crystal, symmetry, system, functional, remark, net spin moment [μ_B/atom]
CrLu2Mn3, Cmcm, -, DFT-PBE, -, 0.0
AlMnO6Sc2, P4/mmm, at a pressure of 8 GPa, DFT-r2SCAN, -, 0.3
VCl3 (vanadium(III) chloride), R-3, "biaxial ε_∥ = +1.5%, (0001) plane", rVV10, not the ground state, 0.0
CoPdZnIn, F-43m, at 4 GPa, DFT-PBEsol, -, 0.2